First-principles data

Calculations on ZrC (100) on top of cubic ZnS (100) with r2SCAN+rVV10 (remark: this method failed a lab check: work of separation) yield a work of separation of 1.11 J/m².
With r2SCAN+rVV10, we obtain for Pm (0001) on top of SrO (100) (remark: this method failed a lab check: work of separation) a work of separation of 0.859 J/m².
With r2SCAN+rVV10, we obtain for Fm-3m LiCl(100) on I4/mmm La2O2Te(102) a work of separation of 0.509 J/m², a minimum atom–atom distance between film and substrate of 1.90 Å and an interfacial dipole of 1.05 eV.
Calculations on HfO₂ (010) [Pbca] on top of La₂Si₂O₇ (011) with r2SCAN+rVV10 yield a work of separation of 1.04 J/m², a minimum atom–atom distance between film and substrate of 1.99 Å and an interfacial dipole of 1.72 eV.
Calculations on Li₂O (111) on top of CaSc₂O₄ (100) with r2SCAN+rVV10 yield a work of separation of 0.952 J/m², a minimum atom–atom distance between film and substrate of 1.84 Å and an interfacial dipole of -1.43 eV.
With r2SCAN+rVV10, we obtain for NbSe₂ (0001) on top of V₂O₅ (001) (remark: this method failed a lab check: work of separation) a work of separation of 0.264 J/m².
With r2SCAN+rVV10, we obtain for Pt (100) on top of Ba₃In₂O₆ (001) (remark: this method failed a lab check: work of separation) a work of separation of 1.41 J/m².
Calculations on Ta (100) on top of MgO (100) with r2SCAN+rVV10 (remark: this method failed a lab check: work of separation) yield a work of separation of 0.907 J/m².